Simulation summary

compound  space group  system  method  remark  result
BiLi2NbO6  R3, #146  Zr_Bi center, 1 in 4  DFT (LDA)  -  unit-cell edge length a 5.285 Å; c-axis length 13.91 Å; mean dopant-site bond length (CN = 6) 2.087 Å; change in cell volume per atom -0.761 %
ordered CoGe0.5Si0.5  P2_1, #4  -  DFT-PBEsol  -  V/N 11.2 A^3/atom
Co3Fe3Ge2LiSi2  R3m, #160  -  DFT-PBE  -  near-Fermi-level density of states (DOS, window half-width ≈ 0.4 eV) 0.781 states/eV per atom; spin polarization near the Fermi level -41.44 %; largest single-site spin moment (m_max) 1.820 Bohr magnetons; mixing energy relative to LiCo3Fe3Ge4 and LiCo3Fe3Si4 in the R3m structure 7.077 meV per atom
AlInLi2S4  I-4, #82  neutral Vac_Li center (site 2 of 2), 32-atom cell, from the pure elements  DFT-PBE  doubtful: it includes the strain energy of another functional's geometry  E_f 3.84 eV
InBi  P4/nmm  (001) surface, 10.0 Å film  DFT (LDA)  doubtful  near-Fermi-level density of states (DOS, window half-width ≈ 0.2 eV) 0.354 states/eV per atom
CaF4Mg  I4_1md, #109  Au_Ca center, 1 in 4  HSE06@PBE  doubtful  calculated widest gap in the density of states around EF 2.608 eV
theta-Al2Cu  I4/mcm, #140  neutral Vac_Cu center, 24-atom cell, Cu-rich  SCAN  doubtful: it includes the strain energy of another functional's geometry  E_f 1.37 eV
Ag3Al  Pm-3m, #221  -  DFT-PBEsol  doubtful: it includes the strain energy of another functional's geometry  ΔE_mix vs. Fm-3m Al and Fm-3m Ag -89.71 meV per atom
bismuth selenide (Bi2Se3)  Pnma, #62  (100) surface plane, 11.7 Å film  DFT (LDA)  -  CBM depth below vacuum 4.61 eV
Ni3Cl5Br  Cm  sheet, 1 layer  vdW-DF2  doubtful: it includes the strain energy of another functional's geometry  heat of formation -0.80 eV/atom
Th3Co3SnPb2  Amm2  -  DFT-r2SCAN  -  V/N 21.7 A^3/atom
Al3As6GaIn2  C2, #5  -  PET-MAD-S 1.6 (machine-learned potential)  -  heat of formation -0.49 eV/atom